Relaxed structures from a DFT study of interstitial Ga near the interface of amorphous Al2O3 on amorphous InGa3Zn2O8

They can include metastable forms and reference structures, such as a clean host or a free molecule. Learned potentials proposed many of the starting structures, and made any amorphous part.

A periodic cell (Al52Ga31In10O158Zn20, charge +3), relaxed in r2SCAN:
271
Lattice="11 0 0 0 11 0 0 0 25.3497" pbc="T T T"
Ga 8.339 3.822 0.211
O 7.821 9.35 0.21
In 2.534 3.869 0.338
O 0.289 9.869 0.298
Zn 7.276 0.227 0.56
Zn 3.626 0.669 0.636
O 5.674 7.172 0.843
Ga 5.566 5.197 0.946
Ga 9.552 9.079 0.908
Ga 3.344 7.255 1.01
O 3.694 5.416 1.139
O 5.836 3.178 1.198
O 8.851 5.422 1.175
In 10.881 6.146 1.196
O 1.458 7.66 1.223
O 3.029 2.304 1.624
O 9.011 2.82 1.639
O 0.396 0.981 1.709
Zn 10.966 2.864 1.679
O 3.284 10.212 1.831
Zn 1.484 9.62 1.887
O 6.322 0.398 2.234
O 8.997 10.449 2.162
O 9.866 7.758 2.333
O 0.598 4.525 2.455
Ga 6.207 2.155 2.634
Zn 8.255 6.481 2.728
O 3.861 7.816 2.742
O 6.027 5.485 2.796
Ga 10.348 0.275 3.033
Ga 5.592 7.304 3.131
O 7.232 8.044 3.145
Zn 8.728 3.865 3.182
Ga 2.981 2.035 3.388
Ga 3.837 9.999 3.537
In 7.318 10.049 3.506
O 0.435 9.788 3.627
O 4.765 2.565 3.862
Zn 4.781 4.627 3.923
O 7.422 2.548 3.987
Ga 10.676 8.074 3.959
Ga 1.248 4.881 4.134
O 2.774 0.457 4.243
O 10.172 1.683 4.239
O 0.957 6.767 4.184
O 8.799 5.371 4.301
Zn 2.872 7.188 4.364
O 5.428 9.924 4.438
O 1.909 3.051 4.478
O 3.123 5.247 4.724
O 8.647 10.717 5.007
O 5.146 7.292 5.063
O 3.005 8.987 5.06
Ga 8.479 1.589 5.209
Zn 1.587 10.281 5.22
Zn 0.624 1.949 5.353
Ga 5.62 2.526 5.556
O 5.969 4.345 5.62
O 9.998 8.055 5.662
O 0.641 4.728 6.016
Ga 4.704 8.922 5.951
In 7.864 5.143 6.139
O 6.822 1.305 6.203
Zn 4.945 5.989 6.392
O 8.926 2.944 6.511
In 2.619 3.948 6.536
Zn 10.969 6.558 6.495
O 4.155 2.49 6.718
In 9.216 9.654 6.75
O 0.655 10.368 6.862
O 4.635 10.52 7.009
O 1.007 2.462 7.169
Ga 10.483 3.773 7.258
O 7.181 9.222 7.266
O 9.523 5.458 7.417
Ga 6.419 10.885 7.353
O 6.514 6.096 7.603
O 1.427 7.183 7.617
O 3.829 5.163 7.747
O 4.325 8.11 7.756
Ga 0.965 8.867 8.015
O 8.934 0.319 8.107
Zn 1.38 0.759 8.066
Ga 4.508 1.955 8.429
In 8.109 2.258 8.505
O 10.18 8.956 8.6
O 6.189 1.212 8.709
Zn 3.056 6.781 8.708
Ga 3.957 9.842 8.66
In 6.268 7.891 8.798
O 3.204 0.801 8.918
Ga 5.563 4.874 8.915
O 10.021 3.309 9.066
O 7.269 4.071 9.098
O 2.181 9.544 9.175
Zn 8.829 5.295 9.289
O 4.609 3.325 9.664
O 5.554 9.736 9.676
O 0.322 0.855 9.837
O 1.719 4.089 9.813
Ga 9.658 10.962 9.81
O 4.965 6.343 9.907
O 7.901 7.194 9.922
Ga 9.566 7.971 10.035
Ga 0.457 2.743 10.185
O 10.264 6.315 10.297
Zn 6.325 0.351 10.524
O 8.289 1.154 10.508
Zn 2.336 0.132 10.591
Ga 3.182 3.423 10.8
O 2.429 7.032 10.757
O 9.69 9.54 11.076
In 0.937 5.568 11.174
O 2.131 1.945 11.364
O 3.316 9.809 11.54
Zn 7.709 6.314 11.741
Ga 4.288 6.495 11.676
O 10.852 3.547 11.799
In 8.976 2.571 11.878
O 5.337 1.022 12.037
O 3.512 4.744 12.032
Ga 2.246 8.448 12.073
O 8.106 4.483 12.151
O 5.977 6.991 12.333
Zn 4.575 10.333 12.818
O 10.198 1.099 12.874
Ga 1.05 1.331 12.859
O 0.562 8.239 12.922
Ga 9.818 9.106 12.908
O 8.424 7.863 12.964
O 3.493 7.52 13.103
O 0.647 5.583 13.236
Ga 6.061 1.946 13.405
O 1.71 10.773 13.425
Ga 6.685 8.151 13.592
O 7.905 2.123 13.683
O 5.91 3.742 13.679
Zn 4.048 4.228 13.772
O 6.249 9.984 13.776
O 1.301 2.73 13.946
Al 0.125 4.036 13.85
Al 7.743 4.134 13.86
Al 0.663 7.008 14.247
O 9.483 3.996 14.528
O 9.662 10.006 14.489
Ga 9.409 0.92 14.64
O 7.446 5.644 14.789
Al 3.705 7.504 14.927
O 5.422 1.37 15.094
O 4.163 5.712 15.08
O 5.754 7.606 15.138
O 3.419 9.359 15.073
Al 1.973 10.441 15.104
O 2.032 6.807 15.272
O 10.295 7.26 15.287
Al 6.384 10.876 15.339
O 3.241 3.433 15.476
O 0.779 4.285 15.742
Al 5.838 5.787 15.678
Al 8.744 6.494 15.736
Al 1.469 2.501 15.766
O 7.991 0.372 15.885
O 10.526 1.904 15.868
Al 2.479 5.131 15.851
O 2.28 0.94 15.968
Al 9.966 8.965 15.999
O 0.696 9.602 16.035
O 8.263 8.214 16.093
Al 4.745 2.717 16.164
Al 9.809 3.562 16.364
O 5.819 4.115 16.487
O 5.746 9.798 16.54
Al 6.617 8.219 16.77
Al 4.075 9.383 16.757
O 8.12 2.859 16.934
O 9 5.169 16.902
O 3.997 7.655 16.965
O 6.697 6.371 17.205
Al 7.342 4.4 17.381
Al 7.992 1.204 17.474
O 2.587 5.286 17.59
O 2.915 10.216 17.645
O 4.335 1.946 17.65
O 1.589 2.576 17.717
Al 1.177 9.618 17.769
Al 2.715 1.034 17.896
Al 2.882 6.957 18.15
O 10.226 9.112 18.071
O 10.375 3.473 18.174
O 6.567 0.617 18.321
O 1.441 7.958 18.252
Al 1.258 4.318 18.389
O 9.41 0.81 18.451
Al 10.968 1.803 18.514
O 6.912 8.539 18.487
O 0.945 0.219 18.554
O 0.187 5.718 18.6
Al 9.529 5.047 18.968
Al 7.314 6.833 18.955
Al 10.81 7.425 18.971
O 7.582 4.766 19.093
O 9.06 6.856 19.078
Al 5.174 1.56 19.207
Al 9.514 10.248 19.328
Al 6.432 10.066 19.401
O 4.773 9.345 19.629
O 3.437 0.942 19.662
O 3.532 6.776 19.757
O 6.019 2.903 20.126
O 1.981 4.223 20.074
O 6.032 6.438 20.113
O 0.541 1.904 20.222
O 8.027 10.097 20.222
Al 1.059 0.151 20.455
Al 6.213 4.69 20.529
O 5.763 0.453 20.617
Al 4.967 7.831 20.63
O 2.171 9.732 20.586
O 9.86 4.685 20.684
O 0.242 7.487 20.69
O 10.515 10.315 20.747
Al 3.844 10.474 20.658
Al 3.021 5.488 20.832
Al 1.386 3.008 21.245
O 4.454 4.608 21.416
Al 6.654 1.797 21.463
Al 0.116 5.811 21.547
Al 1.792 8.138 21.53
O 6.302 8.611 21.607
O 1.87 6.24 21.928
O 3.657 8.158 21.89
Al 7.691 9.56 21.882
O 8.331 2.326 21.958
O 7.254 4.862 22.03
Al 8.935 4.184 22.142
O 2.769 2.421 22.242
O 1.075 0.404 22.255
O 0.511 3.971 22.396
O 3.99 10.902 22.478
Al 4.218 3.351 22.64
Al 10.701 10.164 22.57
O 9.177 9.038 22.703
O 5.704 2.413 22.834
O 9.862 6.002 22.793
O 7.196 0.081 22.851
Al 2.555 0.796 23.022
O 0.889 8.821 23.04
Al 6.632 5.748 23.438
Al 8.542 1.351 23.456
Al 9.301 7.456 23.531
Al 4.246 7.897 23.502
Al 5.462 10.762 23.487
O 5.066 6.392 23.552
O 10.039 0.457 23.875
O 9.321 3.723 23.938
O 7.638 7.091 24.031
Al 0.079 3.953 24.061
O 5.421 9.12 24.167
O 4.122 3.434 24.406
O 2.176 0.524 24.687
Al 5.789 2.591 24.743
O 2.922 8 24.674
O 6.683 4.541 24.796
Al 1.093 8.373 24.78
O 5.267 0.805 24.925
O 7.598 1.922 24.861
O 0.951 5.145 25.023
O 10.299 7.693 24.993
O 0.597 2.591 25.074
Al 6.622 8.151 25.059
Al 0.46 0.729 25.207

A periodic cell (Al52Ga31In10O158Zn20, charge +3), relaxed in r2SCAN:
271
Lattice="11 0 0 0 11 0 0 0 25.3497" pbc="T T T"
Ga 8.32 3.897 0.245
O 7.837 9.376 0.222
O 0.295 9.919 0.308
In 2.537 3.918 0.395
Zn 7.335 0.275 0.565
Zn 3.615 0.69 0.685
O 5.615 7.201 0.686
Ga 5.56 5.245 0.95
Ga 9.575 9.116 0.917
Ga 3.455 7.351 0.985
O 3.704 5.477 1.141
O 8.923 5.481 1.092
O 5.856 3.212 1.201
In 10.962 6.217 1.181
O 1.531 7.731 1.179
O 9.031 2.826 1.578
O 3.039 2.324 1.661
Zn 10.976 2.908 1.666
O 0.41 1.028 1.755
O 3.3 10.146 1.77
Zn 1.468 9.662 1.921
O 6.297 0.372 2.216
O 9.011 10.508 2.168
O 0.761 4.539 2.311
O 9.891 7.792 2.315
Ga 6.081 2.122 2.628
Zn 8.31 6.417 2.714
O 6.053 5.534 2.785
O 3.951 7.843 2.766
Ga 10.338 0.358 3.092
O 7.287 8.001 3.147
Zn 8.748 3.641 3.239
Ga 5.638 7.312 3.309
Ga 2.87 2.024 3.431
Ga 3.866 9.916 3.484
In 7.335 10.027 3.477
O 0.42 9.856 3.655
O 4.685 2.586 3.87
Zn 4.824 4.63 3.921
Ga 10.718 8.106 3.949
O 7.309 2.474 3.984
Ga 1.299 4.918 4.021
O 1.014 6.807 3.97
O 2.88 0.393 4.185
O 9.994 1.828 4.204
O 8.885 5.232 4.23
Zn 2.893 7.166 4.378
O 5.453 9.806 4.424
O 1.758 2.991 4.5
O 3.128 5.205 4.656
O 8.641 10.691 5.024
O 5.094 7.213 5.135
O 2.981 8.966 5.065
Ga 8.358 1.535 5.242
Zn 1.638 10.388 5.227
Zn 0.001 2.785 5.508
Ga 5.542 2.51 5.558
O 6.008 4.302 5.626
O 9.991 7.98 5.626
O 0.575 4.75 5.799
Ga 4.659 8.879 5.955
In 8.038 4.92 6.08
O 6.707 1.251 6.223
In 2.545 3.965 6.438
O 8.839 2.887 6.525
Zn 5.21 5.922 6.517
Zn 10.887 6.452 6.475
O 4.039 2.464 6.68
In 9.154 9.576 6.756
O 0.645 10.319 6.851
O 4.53 10.465 7.024
O 0.834 2.63 7.309
O 7.106 9.228 7.262
O 6.948 6.274 7.379
Ga 6.307 10.848 7.382
O 1.444 7.071 7.481
O 3.846 5.125 7.698
O 9.642 5.298 7.687
O 4.33 8.023 7.758
Ga 0.949 8.761 7.894
Zn 1.136 0.826 7.972
O 8.892 0.249 8.175
Ga 10.714 3.895 8.226
Ga 4.272 1.764 8.342
O 10.16 8.657 8.413
In 7.951 2.202 8.454
O 6.012 1.168 8.723
Zn 2.988 6.742 8.688
Ga 3.847 9.75 8.672
In 6.22 7.89 8.774
O 2.975 0.611 8.853
O 6.89 3.986 8.921
Zn 8.087 5.542 8.913
Ga 5.14 4.597 9.037
O 2.132 9.231 9.197
O 9.693 2.944 9.5
O 1.108 4.146 9.51
O 4.183 3.114 9.612
O 5.436 9.703 9.7
Ga 9.517 0.063 9.925
O 0.3 0.774 9.887
O 4.984 6.22 9.886
O 7.845 7.244 9.884
Ga 9.566 7.952 9.971
Ga 0.616 2.596 10.455
Zn 2.06 10.892 10.515
Zn 6.137 0.317 10.578
O 8.048 1.045 10.626
O 2.435 6.793 10.715
O 10.072 6.475 10.832
O 9.722 9.538 10.985
In 0.808 5.501 11.157
O 2.134 1.844 11.414
Ga 3.801 2.741 11.364
O 3.174 9.756 11.552
In 8.97 2.626 11.719
Ga 4.388 6.318 11.699
Zn 7.957 6.354 11.786
O 5.106 1.486 11.943
O 10.908 3.569 11.916
O 3.734 4.475 12.026
Ga 2.282 8.227 11.96
O 8.067 4.458 12.129
O 6.055 6.916 12.292
O 10.255 1.094 12.779
Ga 9.853 9.072 12.811
O 0.62 8.248 12.905
Ga 1.091 1.229 13.011
O 8.365 7.973 12.95
O 3.521 7.36 13.072
O 0.81 5.55 13.269
Zn 3.968 10.157 13.264
Ga 6.074 1.951 13.461
Ga 6.581 8.227 13.485
O 7.93 2.061 13.59
O 6.044 10.059 13.706
O 1.974 10.845 13.665
O 5.972 3.743 13.809
Al 0.161 4.013 13.811
Al 7.782 4.141 13.848
Zn 4.107 4.298 13.864
O 1.349 2.717 13.969
Al 0.748 7.008 14.222
O 9.691 10.032 14.373
O 9.508 3.986 14.499
Ga 9.354 0.933 14.556
O 7.502 5.649 14.787
Al 3.76 7.548 15.033
O 3.465 9.297 14.953
O 5.372 1.376 15.105
O 5.817 7.626 15.121
O 4.199 5.75 15.163
O 10.312 7.254 15.18
O 2.059 6.834 15.338
Al 6.256 10.832 15.343
Al 2.142 10.395 15.396
O 3.256 3.472 15.507
Al 5.902 5.798 15.675
Al 8.787 6.491 15.734
O 7.917 0.328 15.822
O 10.509 1.886 15.811
Al 1.472 2.526 15.78
O 0.772 4.279 15.765
Al 9.99 8.972 15.812
Al 2.473 5.141 15.867
O 2.316 1.019 16.041
O 8.354 8.231 16.122
O 0.655 9.61 16.076
Al 4.747 2.741 16.197
Al 9.826 3.544 16.334
O 5.833 4.13 16.527
O 5.701 9.757 16.596
Al 6.692 8.238 16.738
O 8.132 2.818 16.895
O 9.021 5.152 16.896
O 4.016 7.653 17.066
O 6.754 6.398 17.187
Al 7.983 1.148 17.433
Al 7.377 4.352 17.372
O 2.839 10.186 17.434
O 2.579 5.245 17.607
Al 4.294 9.303 17.571
O 4.356 1.95 17.679
O 1.573 2.593 17.748
Al 1.099 9.586 17.82
Al 2.702 1.052 17.89
Al 2.841 6.896 18.15
O 10.364 3.473 18.173
O 10.283 9.101 18.243
O 1.462 7.947 18.312
O 6.59 0.572 18.355
O 9.435 0.804 18.397
Al 1.23 4.315 18.399
Al 10.97 1.808 18.515
O 6.913 8.525 18.496
O 0.969 0.226 18.566
O 0.186 5.735 18.598
Al 7.316 6.807 18.941
Al 9.538 5.043 18.955
Al 10.792 7.437 19.02
O 7.588 4.723 19.084
O 9.05 6.834 19.099
Al 5.206 1.519 19.211
O 4.658 9.338 19.367
Al 9.562 10.301 19.363
Al 6.481 9.985 19.536
O 3.409 0.897 19.632
O 3.543 6.749 19.749
O 1.96 4.247 20.09
O 6.037 6.39 20.098
O 0.536 1.924 20.225
O 6.067 2.807 20.181
O 8.088 10.241 20.257
Al 1.09 0.183 20.463
Al 6.227 4.619 20.52
Al 4.943 7.772 20.526
O 5.653 0.356 20.6
O 2.174 9.743 20.576
O 9.889 4.704 20.677
O 0.228 7.475 20.742
Al 3.857 10.474 20.687
Al 3.035 5.473 20.843
O 10.547 10.36 20.788
Al 1.393 3.013 21.25
O 6.312 8.789 21.201
O 4.465 4.561 21.373
Al 6.681 1.662 21.548
Al 1.782 8.172 21.529
Al 0.149 5.802 21.578
O 3.717 8.266 21.8
O 8.357 2.353 21.947
O 1.92 6.282 21.942
Al 7.69 9.639 21.879
O 7.27 4.865 22.016
Al 8.937 4.198 22.089
O 2.777 2.448 22.249
O 1.091 0.456 22.264
O 0.534 4 22.395
O 3.96 10.929 22.505
Al 10.703 10.234 22.594
O 7.076 0.12 22.749
Al 4.233 3.359 22.651
O 9.161 9.08 22.715
O 9.872 5.963 22.841
O 5.7 2.404 22.857
O 0.9 8.876 23.038
Al 2.553 0.841 23.054
O 5.081 6.426 23.325
Al 6.641 5.772 23.403
Al 4.266 7.928 23.429
Al 9.333 7.477 23.523
Al 5.438 10.826 23.501
Al 8.782 1.736 23.567
O 10.079 0.554 23.914
O 9.345 3.59 23.915
O 7.641 7.138 23.959
O 5.503 9.127 24.018
Al 0.11 3.996 24.062
O 4.127 3.473 24.419
O 2.974 8.054 24.618
O 2.182 0.559 24.714
Al 5.775 2.596 24.757
O 6.696 4.607 24.794
Al 1.141 8.434 24.778
O 7.584 1.959 24.865
O 5.249 0.821 24.958
O 0.981 5.203 24.977
O 10.332 7.742 24.974
Al 6.651 8.197 25.015
O 0.624 2.636 25.081
Al 0.483 0.771 25.251

A periodic cell (Al52Ga31In10O158Zn20, net moment 1 μB), relaxed in r2SCAN:
271
Lattice="11 0 0 0 11 0 0 0 25.3497" pbc="T T T"
O 7.843 9.385 0.169
Ga 8.305 3.95 0.251
O 0.265 9.927 0.257
In 2.497 3.934 0.416
Zn 7.515 0.33 0.645
O 5.564 7.206 0.609
Zn 3.582 0.694 0.699
Ga 5.516 5.264 0.949
Ga 9.563 9.124 0.89
Ga 3.444 7.389 0.974
O 3.662 5.506 1.109
O 8.916 5.535 1.051
O 1.515 7.758 1.145
O 5.797 3.235 1.187
In 10.967 6.235 1.209
O 8.988 2.879 1.582
O 2.985 2.324 1.652
Zn 10.931 2.895 1.704
O 3.275 10.088 1.692
O 0.331 1.012 1.763
Zn 1.417 9.726 1.892
O 6.246 0.403 2.134
O 8.958 10.589 2.068
O 0.775 4.521 2.265
O 9.843 7.824 2.278
Ga 6.018 2.137 2.616
Zn 8.261 6.424 2.705
O 5.989 5.566 2.774
O 3.931 7.838 2.763
O 7.229 8.036 3.039
Ga 10.226 0.405 3.158
Zn 8.733 3.659 3.299
Ga 2.806 2.063 3.44
Ga 5.607 7.332 3.382
Ga 3.83 9.88 3.428
In 7.26 10.058 3.407
O 0.345 9.866 3.568
O 0.949 6.798 3.835
O 7.26 2.503 3.924
O 4.627 2.584 3.855
Zn 4.771 4.62 3.905
Ga 10.676 8.113 3.921
Ga 1.252 4.886 4.013
O 2.842 0.379 4.066
O 9.948 1.945 4.223
O 8.713 5.287 4.243
O 5.413 9.807 4.348
Zn 2.795 7.204 4.355
O 1.706 3.008 4.518
O 3.081 5.268 4.603
O 8.659 10.757 4.832
O 2.976 8.983 5.047
Zn 1.593 10.393 5.092
Ga 8.254 1.578 5.223
O 5.152 7.276 5.194
Ga 5.433 2.485 5.581
O 5.872 4.305 5.617
O 9.976 8.05 5.593
O 0.461 4.771 5.734
Zn 10.712 2.942 5.777
Ga 4.699 8.974 5.989
O 6.616 1.197 6.123
In 7.811 5.036 6.145
Zn 4.78 5.897 6.44
O 8.745 2.93 6.502
In 2.392 3.979 6.473
Zn 10.709 6.377 6.516
In 8.976 9.592 6.591
O 0.456 10.426 6.593
O 3.966 2.524 6.711
O 6.929 9.179 7.023
O 4.543 10.593 6.993
O 0.958 2.537 7.344
O 9.161 5.825 7.458
O 1.196 7.183 7.463
Ga 6.348 10.908 7.531
O 6.339 6.046 7.631
Ga 0.733 8.885 7.649
Zn 1.513 0.663 7.691
O 3.462 5.28 7.662
O 4.202 8.165 7.795
O 8.506 0.24 8.016
Ga 4.364 2.055 8.436
In 8.019 2.338 8.497
O 10.019 9.069 8.485
Zn 2.791 6.86 8.618
Ga 3.855 9.912 8.64
O 6.068 1.398 8.732
In 6.196 7.931 8.703
O 1.992 9.651 8.715
O 3.099 0.873 8.971
Ga 5.654 5.003 9.04
Ga 0.374 2.791 9.094
Zn 8.874 5.18 9.213
O 7.237 4.118 9.299
O 0.138 0.893 9.448
O 4.534 3.555 9.515
O 5.591 9.908 9.464
O 9.695 3.292 9.561
Ga 9.52 10.917 9.634
O 1.545 4.116 9.724
O 4.969 6.509 9.938
Ga 9.467 8.031 9.921
O 7.743 7.503 10.006
Zn 1.728 10.883 10.233
O 8.219 1.05 10.526
O 9.945 6.333 10.465
Zn 6.269 0.399 10.555
O 2.06 6.951 10.578
Ga 3.233 3.925 10.695
O 9.856 9.545 11.016
O 3.053 9.689 11.134
In 0.657 5.491 11.153
In 9.188 2.554 11.671
Zn 8.013 6.324 11.731
O 1.823 1.016 11.759
Ga 4.675 6.688 11.754
Ga 2.241 8.261 11.891
O 3.877 5.058 11.997
O 5.22 0.961 12.111
O 0.072 3.509 12.078
Ga 1.883 2.78 12.165
O 8.319 4.438 12.192
O 6.291 6.965 12.476
Zn 3.627 10.933 12.489
O 10.113 0.882 12.92
O 0.65 8.243 12.947
Ga 9.902 9.107 12.853
O 3.651 7.679 13.007
O 8.635 7.802 13.067
Ga 0.844 0.624 13.286
O 0.733 5.556 13.281
Ga 6.156 1.762 13.449
Ga 6.897 8.251 13.645
O 8.002 2.055 13.661
O 6.032 3.593 13.684
Zn 4.261 4.255 13.657
Al 7.835 4.029 13.836
O 2.136 10.505 13.804
Al 0.161 4 13.927
O 6.635 10.031 13.869
O 1.262 2.416 13.959
Al 0.793 7.006 14.245
O 9.821 9.956 14.517
O 9.54 3.946 14.631
Ga 9.298 0.863 14.671
O 7.543 5.535 14.828
Al 3.889 7.542 14.867
O 4.298 5.717 15.013
O 5.502 1.302 15.172
O 2.204 6.816 15.23
O 5.917 7.585 15.177
O 10.448 7.162 15.342
O 3.348 3.402 15.377
O 3.699 9.215 15.405
Al 6.413 10.772 15.424
Al 2.314 10.273 15.548
O 0.957 4.236 15.631
Al 5.945 5.78 15.681
Al 8.873 6.393 15.723
Al 1.559 2.479 15.789
Al 2.629 5.114 15.777
O 10.544 1.85 15.911
O 8.03 0.308 15.981
Al 10.096 8.881 15.952
O 2.381 0.959 16.058
Al 4.812 2.678 16.157
O 8.425 8.12 16.15
O 0.78 9.532 16.157
Al 9.753 3.443 16.411
O 5.841 4.104 16.508
O 5.881 9.713 16.694
Al 6.775 8.157 16.811
O 8.103 2.806 16.993
O 9.057 5.102 16.957
O 6.806 6.307 17.239
O 4.205 7.471 17.191
Al 4.279 9.205 17.222
Al 7.357 4.384 17.404
Al 7.997 1.147 17.548
O 2.629 5.201 17.543
O 2.895 10.176 17.563
O 4.381 1.952 17.679
O 1.628 2.574 17.735
Al 2.755 1.031 17.919
Al 1.182 9.549 17.904
O 10.407 3.43 18.176
Al 2.922 6.833 18.168
O 10.319 9.06 18.232
O 1.518 7.879 18.309
O 6.593 0.564 18.399
Al 1.303 4.287 18.386
O 9.457 0.785 18.471
Al 0.004 1.768 18.499
O 0.986 0.212 18.572
O 0.235 5.682 18.585
O 7.024 8.459 18.557
Al 9.578 4.999 18.95
Al 7.365 6.748 19
Al 10.843 7.377 19.007
O 7.609 4.699 19.129
O 9.108 6.782 19.124
Al 5.209 1.496 19.226
O 4.693 9.292 19.364
Al 9.557 10.247 19.377
Al 6.461 9.931 19.521
O 3.424 0.898 19.654
O 3.536 6.699 19.796
O 1.983 4.225 20.096
O 6.034 6.36 20.107
O 0.555 1.911 20.218
O 6.062 2.792 20.186
O 8.078 10.215 20.262
Al 1.09 0.171 20.469
Al 6.215 4.597 20.54
Al 4.943 7.768 20.501
O 2.158 9.722 20.535
O 5.657 0.334 20.617
O 9.914 4.665 20.679
O 0.258 7.442 20.727
Al 3.87 10.419 20.655
O 10.553 10.331 20.786
Al 3.037 5.448 20.892
O 6.318 8.745 21.237
Al 1.391 2.999 21.257
O 4.461 4.524 21.385
Al 1.792 8.16 21.526
Al 6.667 1.643 21.553
Al 0.154 5.783 21.592
O 3.702 8.278 21.783
O 8.341 2.35 21.937
Al 7.671 9.634 21.89
O 7.264 4.86 22.022
O 1.917 6.261 21.976
Al 8.927 4.196 22.086
O 1.085 0.439 22.259
O 2.768 2.426 22.254
O 0.542 3.989 22.408
O 3.944 10.904 22.488
Al 10.692 10.226 22.597
Al 4.219 3.337 22.666
O 9.155 9.076 22.707
O 7.068 0.123 22.756
O 9.845 5.965 22.811
O 5.696 2.406 22.857
O 0.895 8.869 23.015
Al 2.549 0.817 23.058
O 5.064 6.429 23.248
Al 6.619 5.779 23.399
Al 4.265 7.935 23.412
Al 9.316 7.473 23.522
Al 5.418 10.837 23.507
Al 8.749 1.742 23.563
O 10.052 0.564 23.891
O 9.322 3.596 23.899
O 7.621 7.145 23.944
O 5.492 9.136 24.005
Al 0.089 3.987 24.073
O 4.099 3.496 24.417
O 2.96 8.056 24.583
O 2.143 0.566 24.711
Al 5.74 2.592 24.771
O 6.678 4.625 24.791
Al 1.129 8.431 24.761
O 5.155 0.858 24.916
O 7.558 1.958 24.864
O 10.334 7.737 24.946
O 0.947 5.213 24.963
Al 6.641 8.216 25.008
O 0.579 2.633 25.089
Al 0.448 0.783 25.259
